DFT results

β-Si3N4(0001) with surface densities of 6.0 nm⁻² for NH2 and 6.0 nm⁻² for NH, band of the less bonded N-H stretch of hydrogen-bonded NH2 bonded to Hf and Si (one mode per cell) at the reacting site before the step N-HfCl3* + N2H4 → N-HfCl2(NHNH2)* + HCl (earlier: HfCl4 binds at N-H and loses Cl as HCl), 1.5 nm² surface cell
functional: DFT (PBEsol)
remark: not checked against measurements
surface-normal component of the infrared intensity per cell: 0.2 km/mol

otherwise saturated H/Si(001)-(2×1) surface, reaction SnH3* + H* → SnH2* + H2(g) (elimination from an adsorbed fragment; the group's H leaves with the other site's H) at the two atoms of one dimer (Si-SnH3 and Si-H), cell area 2.36 nm²
functional: HSE06-D3(BJ)//r2SCAN+rVV10
remark: its k-points omit Γ, so the gap may be too wide
calculated thin-slab band gap including surface states before the reaction: 2.41 eV
E_HOMO (slab, vs. vacuum, before reaction): -5.65 eV
E_LUMO − E_vac of the slab before reaction: -3.25 eV
calculated transition-state bandgap of the thin slab with surface states included: 1.54 eV

single cobalt adatom at an A-type step, with its square microfacet, on Zn(0001)
functional: r2SCAN+rVV10
remark: the adatom is metastable, as it's lower once it enters or rearranges the surface
closest Zn contact distance at the base of the step: 2.46 Å
QTAIM charge at the foot of the step: 0.03 e
magnitude of the Hirshfeld spin moment at the step's foot: 2.03 μ_B

Si2 Ti1 (space group Cmcm), He bound to the Ti vacancy, He coordination: 10 Si, includes vacancy creation, reference states: gaseous He, pure element for removed Ti
functional: PBEsol on rescaled r2SCAN geometries
remark: not checked against measurements
solution energy without ZPE correction: 3.97 eV
heat of solution with the ZPE correction calculated in r2SCAN: 4.07 eV

3-atom Pd cluster on the bare TaC(100) surface, energetically preferred flat adsorption geometry
functional: r2SCAN+rVV10
d_min(Pd-Pd) in the cluster: 2.71 Å
nearest-neighbour distance to surface C: 1.99 Å
sum of the Bader charges of the cluster atoms: -0.87 e
μ_spin(cluster), Hirshfeld: 0.0 μ_B
adhesion energy relative to the free cluster frozen in its supported geometry (positive = bound): 9.10 eV

monoclinic P21/c Hf0.5Zr0.5O2 co-doped with Sr (3.12%) and Ta (6.25%) on the cation sublattice, zero external stress, random alloy modelled by one Zr15Hf14Ta2SrO64 SQS
functional: hybrid DFT (HSE06)
direction-averaged clamped-strain static permittivity: 18.9
smallest principal static relative permittivity, strain-clamped: 15.6
ε_2^S (static, ε_1^S ≤ ε_2^S ≤ ε_3^S, principal values): 19.7
highest principal static relative permittivity at constant strain: 21.5

BP (F-43m) at 6.25% Si occupancy of the B site (2.7×10²¹ Si atoms per cm³), periodic charge-neutral doping, pristine r2SCAN lattice constants, SOC not included
functional: HSE06 on r2SCAN geometries
remark: not checked against measurements
doping-induced valence band edge shift (aligned at the host cores): -0.085 eV
valence-band-edge spectral weight after doping: 99 %
Si contribution to the valence band maximum: 2.5 %
ΔE_C on doping (host-core aligned): -0.265 eV
CBM spectral weight: 98 %
silicon character of the conduction band edge: 5.9 %

Si-terminated bare CoSi2(111) surface (outermost trilayer Si-Co-Si), surface Co atom (bonded to 7 Si, and to Ti of the adsorbate; 0.5 Å below the adsorbate-free surface's top heavy atom) beside intact adsorbed TiBr4, adsorption density 0.91 nm⁻²
functional: PBEsol ΔSCF on r2SCAN+rVV10 geometries
remark: its lab check passed, but had no case like this; partly dissociated, with a bond stretched by over 18%; at best metastable, as a reacted form is lower
Co 2p3/2 relative binding energy (substrate line set to zero): 0.26 eV

amorphous In-Zn oxide (In:Zn = 1:5), Zn atom (with a share of the trapped electrons; neighbours O at 1.91, 1.96 and 2.37 Å; nearest metal Zn at 2.43 Å; 1.7 Å from the defect) at an O vacancy (charge 0; the missing O was bonded to 4 Zn; nearest metals Zn at 1.6 Å, Zn at 1.7 Å, Zn at 1.8 Å, Zn at 2.5 Å and In at 3.0 Å)
functional: DFT (r2SCAN)
remark: such values missed their lab check; a learned potential made the glass; it may ionize in a larger cell
⁶⁷Zn NMR quadrupolar coupling parameter C_Q: 32.6 MHz
asymmetry parameter of the nuclear quadrupole interaction: 0.40

amorphous InGaZnO4 of low density (4.75 g/cm³), Zn atom (bonded to 4 O; 2.47 Å from the defect) at an O vacancy (charge +2; the missing O was bonded to 1 In and 3 Zn; nearest metals Zn at 2.0 Å, Zn at 2.5 Å, In at 2.5 Å, Zn at 2.9 Å and Zn at 3.2 Å)
functional: LAK on r2SCAN geometries
remark: such values missed their lab check; a learned potential made the glass
⁶⁷Zn NMR quadrupolar coupling parameter C_Q: -40.5 MHz

Zr(NMe2)4 adsorbed on bare wurtzite ZnO(10-10), adsorbed without dissociation, 0.54/nm²
functional: rev-vdW-DF2//r2SCAN+rVV10
remark: not checked against measurements
adsorbate binding energy E_b (more negative = stronger binding): -3.49 eV

α-cristobalite SiO2(101) with 4.9 single silanols per nm², band of the O-H stretch of weakly hydrogen-bonded OH bonded to Si (the higher in wavenumber of 2 such; one mode per cell) at the reacting site after the step Zn-O-H* + HfCl4 → Zn-O-HfCl3* + HCl (earlier: ZnMe2 binds at O-H and loses Me as CH4, then H2O replaces the grafted group's Me with OH, releasing CH4), 1.6 nm² cell
functional: DFT (PBEsol)
remark: not checked against measurements; the product may have lower forms
surface-normal component of the infrared intensity per cell: 2.8 km/mol

Hf1 O2 (space group Pca2_1), lanthanum–carbon defect pair (La_Hf–C_O), charge 0, spin 1/2, on the O site with 4 Hf at a mean 2.18 Å, about C1 symmetry, nucleus: Hf with 6 O at 1.99 to 2.30 Å and 1 C at 2.17 Å, 2.17 Å from the atom with the most spin
functional: hybrid DFT (HSE06)
remark: the electron may be partly the host's own; the isotropic part lacks core polarization
isotropic hyperfine coupling constant of ¹⁷⁷Hf: 5.70 MHz
dipolar ¹⁷⁷Hf hyperfine coupling constant T (A∥ = a_iso + 2T): 2.43 MHz

pristine Ta(110), C atom (in CH2O; bonded to 2 H and O, and to 2 Ta of the surface) of the adsorbed product of the step OMe* → H2C=O* + H* (earlier: OMe is adsorbed alone), adsorption density 0.81 nm⁻²
functional: r2SCAN+rVV10
remark: the product may have lower forms
smallest bonded C–H distance: 1.09 Å
maximum C–H bond length: 1.14 Å
C-O bond distance: 1.48 Å
shortest C–Ta bond length to the surface: 2.27 Å
d_max(C–Ta_surf): 2.49 Å
height h above the top non-H atom of the adsorbate-free slab: 1.7 Å

a-In–Ga–Zn–O with cation ratio In:Ga:Zn = 5:1:3, O atom (bonded to 2 In and 2 Zn; 3.30 Å from the defect) at interstitial H (charge -1; as a hydroxyl; nearest metals Zn at 2.3 Å, In at 2.6 Å, Ga at 2.8 Å, In at 2.9 Å and Zn at 3.0 Å)
functional: DFT (r2SCAN)
remark: not checked against measurements; a learned potential made the glass; it may ionize in a larger cell; metals trap two of the electrons, and in HSE06 such forms are almost never as stable as charge +1; without the cell's charged background, about 0.2 eV higher per unit of positive charge; with the core hole its sign may differ
initial-state chemical shift of the O 1s binding energy from its mean in the defect-free film: -0.17 eV
initial-state ΔBE(O 1s) vs. the same atom without the defect: 0.11 eV

N dangling-bond site backed by two Si with F added, close to the Si3N4/polar-GaN interfaces, interface 2 between GaN (N face, (000-1)) and amorphous Si3N4, 1.8 Å into the Si3N4
functional: HISS
remark: one site in one model; the site was built around H, so may be tight; a lower structure may be missing; the passivant doesn't stay bonded at the defect; the defect moves or rebonds away from this site; not checked against measurements
ΔE_rxn for passivation at E_F = (E_C + E_V)/2 of GaN (molecular F2 reservoir, negative = exothermic): -2.65 eV
passivation reaction energy (negative if exothermic) from HF, releasing 1/2 H2, Fermi level at mid-gap of GaN: 0.39 eV